Li3TaO4 (Pmn21), +0.5% axial strain in the [001] direction by r2SCAN => a 6.502 Å, unit-cell edge length b 5.599 Å, unit cell dimension c 4.916 Å, crystal density 4.932 g/cm³, average distance from each atom to its closest neighbor 1.892 Å, minimum distance from Li to its nearest neighbors 1.950 Å